amorphous In-Zn oxide (In:Zn = 1:1), O atom (bonded to 4 In; to 3 In without the defect; 2.91 Å from the defect) at interstitial H (charge -1; as H on metal; nearest metals In at 1.8 Å, Zn at 2.6 Å, In at 3.1 Å, Zn at 3.1 Å and Zn at 3.1 Å) | r2SCAN (remark: such values missed their lab check; a learned potential made the glass; usually not the lowest form at this charge) | ¹⁷O quadrupole coupling constant (C_Q) 3.06 MHz | quadrupolar asymmetry 0.79
the reaction CH3CH2I* → C2H5* + I* on Mo(110) precovered with 1.1 PhMe per nm², 1.75 nm² cell | RPBE//rev-vdW-DF2 (remark: the clean surface's cell may differ in width; further bonds break past the saddle) | transition-state energy relative to that on the clean surface, both referenced to the gas phase 0.06 eV
silicon (100) surface in the 2×1 reconstruction with one hydrogen atom at each end of every dimer, etch step (*O)(*Si)(*SiH)SiH + HCl(g) → (*O)(*SiH)SiHCl + *SiH (HCl breaking the Si-Si back bond; O inserted in one of its back bonds), 1.18 nm² supercell | r2SCAN+rVV10 (remark: this method missed its lab check on barriers) | E_a (from the adsorbed state) 1.59 eV
4H-SiC, defect pair of Mg incorporated on the Si sublattice and O incorporated on the C sublattice, 4H polytype, charge +1, spin 1/2, on the hexagonal site of C and the quasi-cubic site of Si, about C1 symmetry, nucleus: O with 3 Si at 1.91 to 1.92 Å and 1 Mg at 2.09 Å, part of the defect, 3.49 Å from the atom with the most spin | r2SCAN on HSE06 geometries | oxygen-17 quadrupole coupling constant (QCC) 4.70 MHz | spin density integrated over the atom's Voronoi cell 0.001 electrons
reaction Ni(EtCp)* → Ni* + (EtCp)* on Al-terminated NiAl(100) | rev-vdW-DF2 | Ni-C bond length in the transition state (breaking bond) 3.15 Å | magnitude of the imaginary frequency at the transition state in the rigid-slab approximation 75 cm-1 | net Bader charge of the adsorbate at the transition state -3.12 e | ΔZPE‡ (forward) -0.09 eV
monoclinic HfO2 in No. 14, defect pair of Sr incorporated on the Hf sublattice and a vacancy on the O sublattice, O site type: 3 × Hf at mean 2.08 Å, spin polarization 1 μB at q = +1 and 0 μB at q = 0 | r2SCAN (remark: one charge is never the lowest (negative U); one charge would lose its carrier to a band) | mass-weighted displacement ΔQ between charge states +1 and 0 2.52 amu^½ Å | peak atomic displacement for the +1/0 charge-state pair 0.25 Å
ZrN in Fm-3m, Os migration by the vacancy mechanism, on N's site, paired with a vacancy of N, rich limits set by the pure elements or spontaneous vacancies, ignoring other compounds | RPBE on r2SCAN geometries (remark: the same calculation in r2SCAN missed its lab check; diffusion in real samples may be far faster) | Zr-rich activation energy for diffusion via equilibrium vacancies 2.89 eV | N-rich activation energy for diffusion via equilibrium vacancies 4.86 eV
amorphous Ga-Zn mixed oxide with a molar Ga-to-Zn ratio of 1:2, Ga atom (with a share of the trapped electrons; neighbours O at 1.86, 1.87 and 1.92 Å; nearest metal Ga at 2.62 Å; 1.56 Å from the defect) at an O vacancy (charge 0; the missing O was bonded to 3 Ga and 1 Zn; nearest metals Ga at 1.6 Å, Ga at 1.7 Å, Ga at 2.1 Å, Zn at 2.4 Å and Ga at 3.1 Å) | LAK ΔSCF on r2SCAN geometries (remark: not checked against measurements; a learned potential made the glass) | core-electron binding energy shift ΔCEBE of Ga 2p from the Ga mean in the defect-free film -0.24 eV
Al3Sc in No. 221, freestanding 3.07-nm-thick (111)-oriented thin film, thickness: 13 atomic layers, adsorbate: F (ordered, top side only), coverage: 3.5 atoms/nm² | PBEsol on rescaled r2SCAN geometries (remark: this method missed its lab check on elements' work functions) | average work function of the top and bottom surfaces 4.36 eV
monoclinic ZrO2 in No. 14, Ir incorporated on the Zr sublattice, charge -2, spin 1/2, about C1 symmetry, nucleus: Zr with 7 O at 2.05 to 2.22 Å, 3.58 Å from the atom with the most spin | PBEsol on HSE06 geometries (remark: hardly checked against measurements for such a metal; this charge is never the stable one; the isotropic part is numerically unsure by about 3 MHz; the isotropic part lacks core polarization) | ⁹¹Zr isotropic hyperfine coupling constant -7.07 MHz
gaseous SiMe3(NC4H8), name: trimethyl(pyrrolidino)silane | G0W0@ωB97X-D3(BJ)//ωB97X-D3(BJ) | IE of occupied level 1, numbered from the top with degenerate levels merged 8.3 eV | IE of occupied level 2, numbered from the top with degenerate levels merged 10.8 eV | IE of occupied level 3, numbered from the top with degenerate levels merged 11.6 eV | IE of occupied level 4, numbered from the top with degenerate levels merged 11.7 eV | IE of occupied level 5, numbered from the top with degenerate levels merged 12.1 eV | IE of occupied level 6, numbered from the top with degenerate levels merged 13.1 eV
CH3C(CH2)NH2(ads) on CoSi2(110) with Co/Si termination | rev-vdW-DF2 (remark: this method missed its lab check on binding energies) | ΔG of adsorption at 200 °C and a pressure of 10 Pa, harmonic adsorbate model -0.21 eV | ΔG of adsorption at 300 °C and a pressure of 10 Pa, harmonic adsorbate model 0.09 eV | ΔG of adsorption at 400 °C and a pressure of 10 Pa, harmonic adsorbate model 0.38 eV